Calculations on monoclinic Ag$_{2}$Te$_{3}$S [Cc] with r2SCAN+rVV10 yield a formation energy of -0.01 eV/atom.
With HSE06 hybrid DFT, we obtain for orthorhombic HfSe$_{5}$ [Cmcm] a formation energy of -0.75 eV/atom.
Calculations on tetragonal HfNi$_{4}$As$_{2}$ [P4$_{2}$/mnm] with r2SCAN meta-GGA yield a formation energy of -0.51 eV/atom.
With r2SCAN meta-GGA, we obtain for Ho2Pd2Pb [P4/mbm] a formation energy of -0.93 eV/atom.